1. LaNiRuGe2 [I-4m2], neutral La-on-Ru antisite defect (La_Ru), relative to the pure elements, supercell of 25 atoms: r2SCAN defect formation energy 2.1 eV
2. NaAg2SbBr6 [R3], neutral Ag interstitial (Ag_i), relative to the pure elements, supercell of 30 atoms: HSE06 (remark: doubtful: it includes the strain energy of another functional's geometry) defect formation energy 1.7 eV
3. BaAuZn2Ge [I4mm], neutral Zn-on-Ge antisite, 25-atom cell, from the pure elements: r2SCAN defect formation energy 0.7 eV
4. Y3Ru2Al9 [Immm], neutral Ru vacancy defect (Vac_Ru), relative to the pure elements, supercell of 28 atoms: MS1 (remark: doubtful: it includes the strain energy of another functional's geometry) defect formation energy 2.3 eV